Computed values

the reaction SiCl3OC(CH3)(CHC(CH3)(O))* → SiCl2OC(CH3)(CHC(CH3)(O))* + Cl* on Si-terminated PtSi(011) (axes b < a < c)
functional: optB88-vdW//rev-vdW-DF2
remark: the same calculation in rev-vdW-DF2 missed its lab check; a lower, chelated state may have been missed
E_a from the adsorbed reactant: 0.90 eV

the reaction Ru(Me-amd)* → Ru(CH3NC(CH3)NCH2)* + H* on Ru(10-15), Me-amd: N,N'-dimethylacetamidinate
functional: r²SCAN+rVV10//rev-vdW-DF2
remark: the same calculation in rev-vdW-DF2 missed its lab check
E_a from the adsorbed reactant: 0.61 eV

cleavage of hydrogen from surface-bound CH₂CHCH, with CHCHCH and H both staying adsorbed, on RuAl(100) terminated by aluminum
functional: optB88-vdW//rev-vdW-DF2
remark: the same calculation in rev-vdW-DF2 missed its lab check
E_a from the adsorbed reactant: 1.34 eV

reaction MoH2(cyclo[C(CHCH3)CHCHCHCH])(EtCp)* → MoH2(EtCp)* + cyclo[C(CHCH3)CHCHCHCH]* on Mo(110)
functional: optB88-vdW//rev-vdW-DF2
remark: the same calculation in rev-vdW-DF2 missed its lab check
E_a from the adsorbed reactant: 0.18 eV

reaction TaCp(CO)* → Ta(Cp)* + CO* on Si-terminated TaSi2(10-12)
functional: r²SCAN+rVV10//rev-vdW-DF2
remark: the same calculation in rev-vdW-DF2 missed its lab check; the surface itself rearranges
E_a from the adsorbed reactant: 0.55 eV

reaction Ni(Me-amd)* → Ni* + Me-amd* on Ni-terminated δ-Ni2Si(100) (axes b < a < c), Me-amd: N,N'-dimethylacetamidinate
functional: optB88-vdW//rev-vdW-DF2
remark: the same calculation in rev-vdW-DF2 missed its lab check
E_a from the adsorbed reactant: 0.36 eV

reaction CH3C* → CH3* + C* on N-terminated ε-TaN(10-11)
functional: optB88-vdW//rev-vdW-DF2
remark: the same calculation in rev-vdW-DF2 missed its lab check
E_a from the adsorbed reactant: 1.74 eV

transformation of surface-bound Ti(NH)I₄ into surface-bound Ti(HI)NI₃ on the nitrogen/titanium-terminated (100) face of TiN
functional: r²SCAN+rVV10//rev-vdW-DF2
remark: the same calculation in rev-vdW-DF2 missed its lab check; a much lower path may exist; only an estimate, as no saddle converged
E_a from the adsorbed reactant: 4.33 eV